O vacancy with added N near the amorphous SiO<sub>2</sub>/amorphous InGaZnO<sub>4</sub> interface (model 2), 0.5 Å into the amorphous InGaZnO4 from interface 1 | HSE06 (remark: one site in one model; includes a wider rearrangement of the stack; a lower structure may be missing; an unsure charge correction; not checked against measurements) | nitrogen binding energy (positive when bound, relative to the free atom) for a midgap Fermi level in amorphous InGaZnO<sub>4</sub> 3.51 eV
V_O+N near the SiO<sub>2</sub>/Si<sub>0.75</sub>Ge<sub>0.25</sub>(001) interface, with the Si<sub>0.75</sub>Ge<sub>0.25</sub> strained to Si, 0.3 Å into the Si0.75Ge0.25 from interface 1 | r²SCAN (remark: one site in one model; not checked against measurements) | dissociation energy for release of a free N atom, defect charge q = 0 in both initial and final states 5.84 eV | binding energy with respect to free atomic nitrogen (positive if favorable) for a Fermi level at the Si<sub>0.75</sub>Ge<sub>0.25</sub> valence band edge 5.97 eV | binding energy relative to an isolated N atom with the Fermi level at midgap of Si<sub>0.75</sub>Ge<sub>0.25</sub> (positive = bound) 6.25 eV | N removal energy referenced to the free atom at E<sub>F</sub> = E<sub>v</sub> + E<sub>g</sub> of Si<sub>0.75</sub>Ge<sub>0.25</sub> (positive if bound) 6.54 eV